With LDA, we obtain for WTaSSe3 (space group P3m1, No. 156) a density of states within about 0.2 eV of the Fermi energy of 0.443 states/eV per atom.
Calculations on InV2C (space group P63/mmc, No. 194) (+1.5% uniaxial strain along [1-100]) with PBE yield a density of states within about 0.2 eV of the Fermi energy of 0.718 states/eV per atom, a strain energy of 2.613 meV atom⁻¹ and a σ_uniaxial (tensile > 0) of 3.562 GPa.
Calculations on FeCoB2 (space group Pmn21) with PBE yield a density of states within about 0.2 eV of the Fermi energy of 0.603 states/eV per atom, a spin polarization near EF of -66.27 % and a largest atomic spin magnetic moment of 1.254 Bohr magnetons.
With r2SCAN, we obtain for Ag2Mo5 (space group Fmmm, No. 69) (-2.25% biaxial strain in the (001) plane) a density of states within about 0.2 eV of the Fermi energy of 0.661 states/eV per atom, a strain energy of 23.84 meV atom⁻¹ and a ⟨σ∥⟩ (tension positive) of -10.95 GPa.